DFT results

## a-In–Ga–Zn–O with cation ratio In:Ga:Zn = 1:2:1, O atom (bonded to 1 In and 2 Ga; 2.89 Å from the defect) at an O vacancy holding one H (charge +1; as H on metal; the missing O was bonded to 1 In, 1 Ga and 1 Zn; nearest metals Ga at 1.8 Å, Zn at 2.3 Å, In at 2.6 Å, Ga at 3.2 Å and Zn at 3.3 Å)
LAK on r2SCAN geometries results
remark: such values missed their lab check; a learned potential made the glass
quadrupole coupling C_Q of ¹⁷O: 5.67 MHz

## Hf(HI)(NH)I$_{2}$(ads) → Hf(NH)I$_{2}$(ads) + HI(ads) on mixed-terminated (Hf/N) HfN(100)
RPBE//rev-vdW-DF2 results
remark: freeing the products takes more than this barrier; a reactant or product has no intact minimum
activation barrier from the adsorbed reactant: 0.22 eV